AMSET without the carriers' screening of phonons (r²SCAN's bands fitted to HSE06's, with spin-orbit coupling) run on BaTe3 (space group P-421m), temperature: 600, bands: hse06, carriers: holes, doping: 19 finished: S (AMSET, p = 10¹⁹ cm⁻³, T = 600 K) = 554 μV K⁻¹, AMSET power factor S²σ at optimal hole doping at 600 K = 13.3 μW/(cm K²), doping-optimised p-type AMSET power factor along the most favourable axis at 600 K = 16.1 μW/(cm K²), thermoelectric power factor (PF) anisotropy ratio, best/worst axis, with hole doping optimized for the best axis (AMSET, T = 600 K) = 2.1, dimensionless figure of merit at 600 K, optimized over hole concentration, for an assumed phonon thermal conductivity = 0.61
r²SCAN+rVV10 run on Au3SbS3 (space group R3c) finished: volumetric mass density = 8.73 g/cm^3, E_hull (compound itself excluded from the hull) = 0 meV atom⁻¹, cohesive energy of the solid = 3.50 eV/atom
r²SCAN run on InGeSiP (space group Pmm2) finished: electronic part of the relative permittivity at the r²SCAN level = 11.83
r²SCAN+rVV10 run on NbTaLi2O4 (space group Pmma), (100)-oriented surface finished: surface energy σ = 1.4 J m-2
HSE06 run on Rh5Al3Mn2Be2Se16 (space group P2/m) finished: computed E_gap = 1.3 eV
r²SCAN run on Fe5O8 (space group F-43m) finished: volumetric mass density = 4.69 g/cm^3, E_hull (compound itself excluded from the hull) = 169 meV atom⁻¹, cohesive energy of the solid = 5.00 eV/atom, DOS at E_F = 0.12 per eV per atom
the Boltzmann equation for a metal (on r²SCAN's electron-phonon coupling, with PBEsol's spin-orbit correction) run on ScZrSb2 (space group Pmma), spin-orbit: if heavy finished: resistivity due to phonon scattering at 300 K, calculated with the r2SCAN functional and any correction for spin-orbit interaction = 29.33 uOhm cm, lowest principal resistivity ρ_min at 300 K (phonon scattering only) = 20.39 uOhm cm, resistivity anisotropy ρ_max/ρ_min = 1.98, r2SCAN electron mean free path at 300 K, including any spin-orbit correction = 8.4 nm, Drude momentum relaxation time of electrons at 300 K in r2SCAN, with any spin-orbit coupling correction included = 16.5 fs, r2SCAN resistivity of a square wire of width 8 nm at 300 K, including any spin-orbit correction = 35.2 uOhm cm
r²SCAN run on Li2Pd3B (space group P4132) finished: total magnetic moment per atom = 0.0 μ_B/atom